{"formula": "cubic CrF6InTl2", "sg": "Fm-3m, No. 225", "xc": "r²SCAN", "net moment [μB per atom]": 0.0}
{"formula": "monoclinic CdMnSe2", "sg": "Cm, No. 8", "case": "-1.6% biaxial strain parallel to (010)", "xc": "DFT-LDA", "net moment [μB per atom]": 0.0}
{"formula": "orthorhombic Mn2O5Sr2", "sg": "Pbam, No. 55", "xc": "r²SCAN", "remark": "not the ground state", "net moment [μB per atom]": 0.9}
{"formula": "tetragonal Li2NaO3V", "sg": "P42/mnm, No. 136", "xc": "PBE+U", "net moment [μB per atom]": 0.0}